First-principles data

CoRu3Y2 (space group R-3m), substitutional Hf on the Y site (Hf_Y), Hf doping level: 12.5% / r2SCAN meta-GGA / density of states within about 0.4 eV of the Fermi level: 0.862 states/eV per atom / spin polarisation near the Fermi level: -16.66 % / net spin moment of the cell: 3.66 μB / largest spin moment on one atom: 1.555 μB
SnInAg2Ba (space group Imm2) / r2SCAN meta-GGA / density of states within about 0.2 eV of the Fermi level: 0.400 states/eV per atom
cubic trizirconium tetranitride, neutral F in an interstitial position (F_i), 28-atom simulation cell / DFT-LDA / theoretical widest gap near the Fermi level: 0.749 eV / theoretical gap between filled and empty levels: 0.000 eV; vs expt.: undoped Zr3N4 (cubic Th3P4 type, I-43d): band gap = 1.6 eV (direct; spectroscopy combined with theory, soft X-ray spectroscopy)
Bi2SrO6 (space group P-31m), substitutional Y on the Sr site (Y_Sr), 1/6 substitution / HSE06 hybrid DFT / theoretical widest gap near the Fermi level: 2.472 eV / theoretical gap between filled and empty levels: 0.000 eV; vs expt.: undoped Bi2SrO6 (P-31m): optical gap = 2.0 eV (diffuse reflectance)
(110)-oriented MnP-type platinum monogermanide surface, d_slab = 6.2 Å / WC (remark: doubtful: it includes the strain energy of another functional's geometry) / surface energy: 1.52 J/m2
GaPtSr (space group P-6m2), neutral N in an interstitial position (N_i), 24-atom supercell, elemental reference states / SevenNet-0 (machine-learned potential) / formation energy: -0.02 eV
(11-20)-oriented ordered Y2AgIn0.5Ga0.5 surface (space group R-3m), d_slab = 12.8 Å / DFT (PBEsol) / theoretical band gap: 0.00 eV
AlZnPd14 (space group P4/mmm), substitutional Ni on the Pd site (Ni_Pd) (site 1 of 5), 1/28 substitution / r²SCAN-L / density of states within about 0.4 eV of the Fermi level: 1.180 states/eV per atom
ordered ZnSnSi0.5Ge0.5O5 (space group C2) / SG4 / mean electron effective mass: 0.30 m_e
Mg3Y3RhCuZn (space group P3), La substituting for Y, 1 in 9 / DFT (PBEsol) / density of states within about 0.4 eV of the Fermi level: 0.773 states/eV per atom
Ga9Zn2Ca3 (space group C2/m), substitutional Ta on the Ca site (Ta_Ca) (12-fold site), 1/6 substitution / r2SCAN meta-GGA / lattice constant a: 13.08 Å / lattice constant b: 9.683 Å / lattice constant c: 4.265 Å / mean distance from the doped site to its 12 nearest neighbours: 3.094 Å / change in volume per atom: -4.251 %
(010)-oriented Al2InP3 surface (space group Cc), d_slab = 17.8 Å / HISS / theoretical band gap: 2.26 eV
rock-salt ZnO (space group Fm-3m), V substituting for Zn, 3.7% V / HSE06 hybrid DFT / net spin moment of the cell: 3 μB / largest spin moment on one atom: 2.449 μB
NiAs-type aluminium arsenide, substitutional Zn on the Al site (Zn_Al), 1/18 substitution / BEEF-vdW / density of states within about 0.4 eV of the Fermi level: 0.258 states/eV per atom
Zn3Au3Ti (space group R-3) / MACE-MPA-0 (machine-learned potential) (remark: without LO-TO splitting) / highest zone-center phonon frequency: 197 cm-1
HfScP2 (space group R-3m) / optB88-vdW / density of states within about 0.2 eV of the Fermi level: 0.353 states/eV per atom / mean Fermi velocity: 6.845 10⁵ m/s
In8Te2Se3S3 (space group Cm), sheet, 2 layers / HSE06+D3(BJ) (remark: doubtful) / ionization energy: 5.77 eV
anti-rutile dititanium nitride, substitutional Cd on the Ti site (Cd_Ti), 1/16 substitution / rev-vdW-DF2 / density of states within about 0.4 eV of the Fermi level: 0.584 states/eV per atom
Hf2Se3Te (space group P3m1), neutral Hf vacancy (site 3 of 4), 36-atom cell, from the pure elements / r2SCAN meta-GGA (remark: doubtful: it includes the strain energy of another functional's geometry) / formation energy: 4.76 eV
TaSi3C4 (space group Amm2), neutral Ta vacancy, 32-atom cell / HSE06 hybrid DFT / density of states within about 0.4 eV of the Fermi level: 0.059 states/eV per atom
(010)-oriented CdSbO2Cl surface (space group P21/m), d_slab = 10.0 Å / vdW-DF3-opt1 (remark: doubtful: it includes the strain energy of another functional's geometry) / surface energy: 0.66 J/m2
(110)-oriented CrK3H6 surface (space group Fm-3m), d_slab = 8.9 Å / r2SCAN meta-GGA / largest spin moment on one atom: 2.338 μB
Sr2Ca3IrPd (space group P-1) / SOGGA11 (remark: doubtful: it includes the strain energy of another functional's geometry) / formation energy: -0.23 eV/atom
Pd8Si2P (space group P-1), neutral Si vacancy (V_Si), 33-atom supercell, elemental reference states / PET-OMat-S (machine-learned potential) / formation energy: 2.52 eV